Calculated properties

At the harmonic transition-state theory on RPBE//rev-vdW-DF2 level, the reaction Ru(tmm)(CO)3* + O* → Ru(CO)3* + CH2C(CH2)CH2O* on Ru(10-15) (tmm: trimethylenemethane) (remark: the saddle is only one stage's, and another may be higher; a much lower path may exist; DFT didn't follow the whole path) shows a log10 of the forward rate coefficient in s⁻¹ per surface site at 200 °C, for unit coverages of the reactants of -21.1, a log10 of the forward rate coefficient in s⁻¹ per surface site at 300 °C, for unit coverages of the reactants of -15.2, a log10 of the forward rate coefficient in s⁻¹ per surface site at 400 °C, for unit coverages of the reactants of -11.0 and a log10 kb (s⁻¹ per site, unit coverages) at 300 °C of -15.0.